Computed values

Formula, Space group, System, Theory, Remark, Hole effective mass (harmonic mean over directions) [mₑ]
InAl3O6, R3, -, GGA-PBEsol, -, 2.116
hexagonal C2 Hf1 Si1, "P63mc, hexagonal", "(0001) biaxial strain, ε = +1.6%", GGA-PBE, doubtful, 1.555